DFT results

Within detailed balance with unit sticking on r2SCAN+rVV10//rev-vdW-DF2, AlH(CH3)Cl adsorbed on the Al/Co termination of CoAl(110) (remark: the same calculation in rev-vdW-DF2 missed its lab check on binding energies; some starts fell apart, so it may be short-lived; the slab's lower magnetic state isn't used) is found to have a log₁₀ of the desorption rate coefficient in s⁻¹ at 200 °C of -14.4, a log₁₀ of the desorption rate coefficient in s⁻¹ at 300 °C of -9.0 and a log₁₀ of the desorption rate coefficient in s⁻¹ at 400 °C of -5.2.
Within GGA-PBEsol, a single Mo adatom on Ru(0001) with Ge in a quarter of its top layer (remark: the added element's arrangement is assumed) is found to have an energy change when the adatom swaps with a surface atom of -1.927 eV.
Within harmonic transition-state theory on optB88-vdW//rev-vdW-DF2, the reaction CFO* → CO* + F* on Rh(111) (remark: the same calculation in rev-vdW-DF2 missed its lab check on barriers; the saddle is mainly another motion than the bond's breaking) is found to have a log10 of the forward rate coefficient in s⁻¹ at 200 °C of 10.9, a log10 of the forward rate coefficient in s⁻¹ at 300 °C of 11.3, a log10 of the forward rate coefficient in s⁻¹ at 400 °C of 11.6 and a log10 kb (s⁻¹ per site, unit coverages) at 300 °C of 3.4.
Within PBE0-D3(BJ)//ωB97X-D3(BJ), the gas-phase dissociative electron attachment e⁻ + VMe3 → VMe2⁻ + CH3 (remark: not checked against measurements) is found to have a 0 K thermochemical threshold energy of 1.59 eV.
Within a collision-limit estimate on CCSD(T)//PBE0-D3(BJ), the gas-phase reaction TaEtF4 → TaEtF3 + F (remark: not checked against measurements) is found to have an upper-limit estimate of log10(k∞ / s⁻¹) at T = 200 °C of -48.4, an upper-limit estimate of log10(k∞ / s⁻¹) at T = 300 °C of -36.9 and an upper-limit estimate of log10(k∞ / s⁻¹) at T = 400 °C of -28.8.
An O atom (bonded to 2 In and 2 Zn; 3.41 Å from the defect) at interstitial H (charge -1; as a hydroxyl; nearest metals Zn at 2.5 Å, Ga at 2.9 Å, In at 2.9 Å, Ga at 2.9 Å and In at 3.0 Å) in amorphous In-Ga-Zn-O (In:Ga:Zn = 3:1:2) was studied in r²SCAN (remark: not checked against measurements; a learned potential made the glass; it may ionize in a larger cell; metals trap two of the electrons, and in HSE06 such forms are almost never as stable as charge +1; without the cell's charged background, about 0.2 eV higher per unit of positive charge; with the core hole its sign may differ), where its O 1s binding energy shift in the initial-state approximation, relative to the O mean in the pristine film equals 0.33 eV and its initial-state chemical shift of the O 1s XPS binding energy from the same atom's defect-free value equals 0.19 eV.
The reaction SiMe2(NMe2)2 → C6H17N2Si* + H* (by C-H scission; SiMe2(NMe2)2 = bis(dimethylamino)dimethylsilane) on bare Cu(111) (0.88 nm² cell) was studied in optB88-vdW//r2SCAN+rVV10 (remark: not checked against measurements), where its reaction energy from the separated reactants to the adsorbed products, with the surface annealed equals -0.18 eV.
Within r2SCAN+rVV10, the reaction [C4H9O3P]H* + RuCp2 → [C4H9O3P]Ru(C5H5)* + CpH (RuCp2 = bis(cyclopentadienyl)ruthenium) at a full inhibitor layer of butylphosphonic acid (bound by BuPO3H2 → PC4H10O3* + ½ H2; 5.6 per nm²) on TiN (100), bare (A = 1.78 nm² per cell) (remark: not checked against measurements; from a constrained structure, not a true saddle) is found to have a transition-state energy referenced to the reactants at infinite separation of 8.65 eV.
gaseous AgCl(CO)⁺ (doublet, cation of: carbonylchlorosilver) was studied in ωB97X-D3(BJ), where its Ag–Cl interatomic distance equals 2.412 Å, its Ag–C interatomic distance equals 2.133 Å and its ∠C–Ag–Cl equals 180 °.
the first transition structure for scission of the Si-Ge bond of Si(OH)3-GeH3, a molecular model of SiGe, by the F⁻ ion in water (3 further explicit waters, etchant at 1 mol/L, associative path; at this point: Si-F forms) was studied in ωB97M-V/SMD//B3LYP-D4, where its Si-Ge WBO (bond to leaving group) equals 0.85, its charge of the central Si in Knizia's intrinsic atomic orbital scheme equals 1.58 e, its q_IAO(leaving Ge) equals 0.10 e and its Wiberg bond index (WBI) for the incipient Si–F bond equals 0.23.
A vacant O site (VO) in rutile SnO2 (charge +1, spin 1/2, about C2v symmetry, nucleus: Sn with 6 O at 2.06 to 2.08 Å, 3.76 Å from the atom with the most spin, mean of 2 alike) was studied in DD-PBE0 on HSE06 geometries (remark: the isotropic part lacks core polarization), where its isotropic ¹¹⁹Sn hyperfine coupling constant A_iso equals -169 MHz and its anisotropic part (A∥ − a)/2 of the ¹¹⁹Sn hyperfine interaction equals -0.62 MHz.
gaseous Ta(NtBu)(NEtMe) (name: (tert-butylimido)(ethylmethylamido)tantalum) was studied in ωB97X-D3(BJ), where its shortest Ta–N bond length (central atom to ligand) equals 1.743 Å, its maximum Ta–N distance (central atom to ligand) equals 1.941 Å and its ∠N–Ta–N equals 107 °.
Within HSE06-D3(BJ) on r2SCAN+rVV10 geometries, one N2 molecule on free-standing monolayer 1H-MoS2 with one Mo vacancy (chemisorbed) (remark: one such state, which may not be the lowest) is found to have a calculated gap between the highest occupied and lowest unoccupied states at Γ for a sheet supercell of 80 atoms of 0.72 eV.
Within r2SCAN+rVV10 on rev-vdW-DF2 geometries, an ordered monolayer of the phosphonic acid C12H11O3P (R-PO(OH)2 → RPO3H* + H*, R = biphenyl-4-yl, H* on a surface anion) on WO3(001) (monoclinic, clean surface) (3.69 molecules/nm², 2 per cell) (remark: this kind of calculation missed its lab check; such changes were mostly too negative; protons moved, so the layer isn't quite the equation's product) is found to have a WF shift vs. uncoated substrate (flat-band vacuum-level step) of -2.22 eV.
Within optB88-vdW//rev-vdW-DF2, the elementary step SiF2CH3* → SiFCH3* + F* at the Ni/Si-terminated (111) surface of NiSi (remark: the same calculation in rev-vdW-DF2 missed its lab check) is found to have a forward barrier Ea,fwd, referenced to the adsorbed reactant of 0.69 eV.
Within LAK ΔSCF on r2SCAN geometries, the metal atom (of those within 4 Å) whose 1s level changes most at interstitial H (charge +1) in amorphous In-Ga mixed oxide with a molar In-to-Ga ratio of 2:1 (remark: not checked against measurements; a learned potential made the glass; without the cell's charged background, about 0.2 eV higher per unit of positive charge; some sites include a lasting rearrangement of the glass) is found to have an In 3d binding energy minus its mean value in the defect-free film (averaged over 6 In sites) of 0.25 eV, a ΔEB(In 3d) relative to the In average in the defect-free film (minimum of 6 In sites) of -0.21 eV and an In 3d binding energy minus its mean over In atoms in the defect-free film, highest of 6 sites where the atom in question is In of 0.44 eV.
Within r2SCAN on r2SCAN+rVV10 geometries, the reaction Si-Si + NH3 → Si-NH2 + H-Si of one molecule with one Si-Si bond in hydrogenated a-Si containing 10 atomic percent hydrogen (represented by H12Si108) (one typical bond, r = 2.33 Å, CN = 4 for the attacked Si and 4 for the leaving Si, all neighbors Si, leaving-atom angles to the bond 98°/99°/102°) (remark: the same calculation in r2SCAN+rVV10 missed its lab check on reaction energies; a learned potential made the glass; other bonds change too; some cells of the glass have a lower form) is found to have a net reaction energy E_rxn (reference: molecule in vacuum and empty glass matrix, negative values favorable) of 1.68 eV.
The C interstitial (C(i)) in Si (charge -1, Cs symmetry, local vibrational mode: the 2nd highest of 2) was studied in RPBE at r2SCAN's lattice, where its harmonic vibrational frequency (64-site supercell, single k-point) equals 816 1/cm.
the Σ25 (710)[001] symmetric tilt grain boundary in β-Sn was studied in RPBE (remark: the same calculation in r2SCAN missed its lab check; a lower structure may exist; sensitive to the k-points; may depend on the cell's size; the boundary is a wide layer), where its γGB equals 0.142 J/m2.
Within harmonic transition-state theory on rev-vdW-DF2, Pt(CH2CHCH)* → Pt* + CH2CHCH* on the Si-terminated PtSi(011) surface (b < a < c) (remark: this method missed its lab check on barriers) is found to have a log10 of the forward rate coefficient in s⁻¹ at 200 °C of 10.7, a log10 of the forward rate coefficient in s⁻¹ at 300 °C of 11.1, a log10 of the forward rate coefficient in s⁻¹ at 400 °C of 11.4 and a log10 kb (s⁻¹ per site, unit coverages) at 300 °C of 11.3.
SiHI3(a) → SiI3(a) + H(a) on the Si-terminated (111) face of CoSi2 was studied in RPBE//rev-vdW-DF2 (remark: the saddle is mainly another motion than the bond's breaking; the reactant is unbound in this method, so this means little), where its forward barrier Ea,fwd, referenced to the adsorbed reactant equals 0.44 eV.
Within r2SCAN+rVV10, scandium-doped Hf0.5Zr0.5O2 in the polar Pca2_1 phase, Sc on 12.5% of cation sites with compensating V_O on 3.12% of O sites (single-domain (111) epitaxial film at -2% in-plane biaxial strain, single Hf14Zr14Sc4O62 SQS, 1 ∥ long axis, 3 ∥ polarization defined relative to the fluorite phase) (remark: not checked against measurements; the polar phase is strongly distorted; functionals disagree widely) is found to have a piezoelectric tensor component e33 of -0.36 C/m2.
the rutile phase of TiO2 ((101) film at +0.5% biaxial strain, space group P1, the ideal rutile cell's axes, single domain at 0 K and fixed strain) was studied in r2SCAN+rVV10 with PBEsol's Born charges and ε∞ (remark: this method missed its lab check; its symmetry isn't settled; undoped rutile TiO2 comes out much too soft), where its orientationally averaged static dielectric constant equals 413, its static dielectric constant εs normal to the film plane equals 428, its a-axis static dielectric constant equals 328, its static dielectric constant along b equals 341 and its static relative permittivity along the c axis equals 570.
the transition state for diffusion of O into the Si-terminated C54-TiSi2(111) surface (axes a < b < c, the most weakly bound atom of an adsorbed layer of 4.4 O atoms/nm² (3 per cell), with the others left on the surface, between its most stable site on the surface and that up to 2.15 Å deep) was studied in rev-vdW-DF2 (remark: the clean surface is partly reconstructed), where its O local-mode frequency, lower of two normal to the migration path, host frozen equals 298 1/cm and its wavenumber ν̃ of the higher of two localised O modes across the path in a static lattice equals 664 1/cm.
a wurtzite-structured Al0.67Sc0.33N(0001) thin film with hafnium (0001) top and bottom electrodes shorted together (hcp hafnium contacts strained to fit a film 8 cation layers thick, ordered alloy with the less common cation in zigzag chains, single polarization domain) was studied in PBEsol on r2SCAN+rVV10 geometries (remark: the same calculation in r2SCAN+rVV10 missed its lab check; an interface reacted; a band edge is near the Fermi level in r2SCAN+rVV10, so carriers may spill into the film; includes any change in the interface's bonding), where its change in electron Schottky barrier height on polarization reversal (P away from minus toward the electrode) equals -0.67 eV.
Within HSE, wurtzite Al0.67Sc0.33N doped with 12.5% B on the cation sites (zero external stress, random alloy modelled by one Al26Sc16B6N48 SQS) (remark: the same calculation in r2SCAN+rVV10 missed its lab check) is found to have a square of the thickness-mode electromechanical coupling factor kt of 17.3 %.
the cleavage of the Ge–Si bond by aqueous HF2⁻ in the Ge(SiH3)(OH)2-SiH3 cluster model of SiGe (no further explicit waters, etchant at 1 mol/L, associative path) was studied in ωB97M-V/SMD//B3LYP-D4 (remark: this method missed its lab check; with so few waters the separated reactants lie too high, so the etchant seems too reactive), where its ΔG(separated reactants → product complex) at 25 °C equals -45.4 kJ mol⁻¹.
An O atom (neighbours Ga at 1.89 Å (which has 4 O), Ga at 1.94 Å (4 O), In at 2.18 Å (5 O), Zn at 2.28 Å (4 O); 2.11 Å from the defect) at an O vacancy (charge +1; the missing O was bonded to 1 In, 1 Ga and 1 Zn; nearest metals Zn at 1.7 Å, Ga at 1.9 Å, In at 2.6 Å, Ga at 3.0 Å and Ga at 3.0 Å) in amorphous In-Ga-Zn-O (In:Ga:Zn = 1:3:2) was studied in LAK on r2SCAN geometries (remark: not checked against measurements; a learned potential made the glass; this form is never the stable one in HSE06), where its ¹⁷O isotropic hyperfine coupling constant equals -74.7 MHz, its smallest-magnitude ¹⁷O A-tensor principal component equals -66.6 MHz, its ¹⁷O hyperfine principal value (intermediate in magnitude) equals -67.1 MHz and its principal ¹⁷O hyperfine coupling constant of largest magnitude equals -90.3 MHz.
SiH2(NHtBu)2 adsorbed on amorphous SiO2 with 4.1 Si-CH3 per nm² (intact molecule, surface coverage 0.69 nm^-2) was studied in r2SCAN+rVV10 (remark: one small patch, and a learned potential made the glass), where its E_def,surf equals 0.01 eV, its deformation energy of the adsorbate equals 0.03 eV, its adsorbate-surface interaction energy E_int at the adsorbed geometry equals -0.68 eV and its nonlocal dispersion contribution to the adsorption energy equals -0.45 eV.
Within HISS, Ge on Al's site in wurtzite AlN (P63mc) (net spin 1 μB at charge 0 and 0 μB at charge -1) (remark: one charge is never the lowest (negative U); such values missed their lab check) is found to have a vertical excitation energy from the defect level to the CBM, initial charge state -1 of 3.30 eV and a vertical emission energy for radiative hole capture at charge state -1 of 3.32 eV.
a short-circuited NiAl/BaTiO3/NiAl (001) heterostructure with Ni-terminated NiAl and with BaTiO3 in the tetragonal P4mm phase (16 cation planes thick, ending in TiO2 below and BaO above, CsCl-type NiAl strained to fit the film, abrupt single-domain model, polarized toward the top interface) was studied in PBEsol with a finer k-mesh on r2SCAN+rVV10 geometries (remark: the same calculation in HSE06 missed its lab check; a band edge is near the Fermi level in r2SCAN+rVV10, so carriers may spill into the film), where its electron Schottky barrier height with polarization pointing away from the interface equals 0.15 eV, its Φn (P pointing toward the interface) equals 0.17 eV, its hole barrier height for polarization directed away from the interface equals 1.67 eV and its p-type Schottky barrier with polarisation pointing towards the interface equals 1.65 eV.
Within RPBE//r2SCAN+rVV10, the reaction N-SiH3* + H → N-SiH2* + H2 (hydrogen abstraction by a radical; following N-H* + SiH3(NiPr2) → N-SiH3* + HNiPr2; the grafted Si is bonded to one NH of the surface) on β-Si3N4(0001) with mixed NH2 (6.0 per nm²) and NH (6.0 per nm²) termination (A = 1.50 nm² per surface cell) (remark: not checked against measurements) is found to have an E_rxn (separated products vs. separated reactants) of -0.83 eV, a pre-desorption reaction energy, from separated reactants to adsorbed products of -0.82 eV and an energy of desorption of the gaseous product of -0.01 eV.